compound  case  theory  remark  result
O_i point defect near the interface of a-HfO2 on a-InGaZnO4  1.1 Å deep in amorphous InGaZnO4 measured from interface 1, +2 state with 1 Hf, 1 O and 1 Zn neighbours, -2 state with 2 In and 1 Zn neighbours  TASK  one site in one model; the glass itself may hold the carrier; includes a wider rearrangement of the stack; the defect moves or rebonds away from this site; not converged with the cell's size; the same calculation in HSE06 missed its lab check  transition level above valence band of amorphous InGaZnO4 (+2/-1) 0.28 eV; transition level above valence band of amorphous InGaZnO4 (-1/-2) 0.72 eV
Ga vacancy close to the interface between an amorphous SiO2 layer and the amorphous InGaZnO4 beneath it  in the amorphous InGaZnO4, 2.6 Å away from interface 1  HSE06  one site in one model; the defect moves or rebonds away from this site; includes a wider rearrangement of the stack; this method missed its lab check  transition level above valence band of amorphous InGaZnO4 (+2/-1) 1.15 eV
N on O's site near the interface of amorphous Al2O3 on amorphous InGaZnO4  0.6 Å into the amorphous InGaZnO4 from interface 2  HISS  one site in one model; includes a wider rearrangement of the stack; an unsure charge correction; its depth differs with its charge; the same calculation in HSE06 missed its lab check  transition level above valence band of amorphous InGaZnO4 (+5/+1) 2.15 eV